First-principles data

- ZrCu7Al5 (Cm), neutral Al vacancy (next to 4 Al, 6 Cu and 2 Zr), 26-atom cell: DFT (PBEsol) electronic DOS in a window of about ±0.4 eV centered on the Fermi energy 0.409 states/eV per atom
- monoclinic Ti7Sn4 (C2/m), Cd_Sn center (10-fold site), 1 of 12 replaced: r2SCAN+D3(BJ) electronic DOS in a window of about ±0.4 eV centered on the Fermi energy 0.951 states/eV per atom
- Cu2Sb-type MnAlGe: DFT (PBEsol) electronic DOS in a window of about ±0.4 eV centered on the Fermi energy 0.557 states/eV per atom, near-E_F spin polarization -38.93 %, largest local magnetic moment (spin contribution) 1.819 μB; vs experimental value: ordered moment 1.7 μB (Cu2Sb type, for Mn, M(I) site)
- tetragonal Ir2RhPt (P4/mmm), Pt_Ir^× center, 32-site supercell: r2SCAN meta-GGA electronic DOS in a window of about ±0.4 eV centered on the Fermi energy 1.261 states/eV per atom
- SnPt23Al8 (P4/mmm): r2SCAN meta-GGA electronic DOS in a window of about ±0.4 eV centered on the Fermi energy 0.420 states/eV per atom
- Nb5V2CN6 (P3m1): AM05 electronic DOS in a window of about ±0.4 eV centered on the Fermi energy 0.321 states/eV per atom
- Ca2AgIn8 (P4/mmm), neutral In vacancy (site 1 of 3), 33-atom cell: HSE06 hybrid DFT electronic DOS in a window of about ±0.4 eV centered on the Fermi energy 0.363 states/eV per atom
- monoclinic NbWSe2Te2 (Cm), Bi_Se center (site 1 of 4), 25% Bi doping: rVV10 (remark: doubtful: the average over energy may be far from the value at the Fermi level itself, and can even change the other way) electronic DOS in a window of about ±0.4 eV centered on the Fermi energy 0.661 states/eV per atom